First-principles data

clean (110) surface of RuAl, surface Ru atom (bonded to 6 Al and 4 Ru, and to C and O of the adsorbate; 0.1 Å above the adsorbate-free surface's top heavy atom) beside reacted HCOOH (split into CHO2 (on Al and Ru) and H (on Ru)), surface concentration Γ = 1.00 nm⁻² by RPBE ΔSCF on r2SCAN+rVV10 geometries (remark: its lab check passed, but had no case like this; other products may be lower) -> Ru 3d5/2 core-level shift with respect to the substrate line 0.06 eV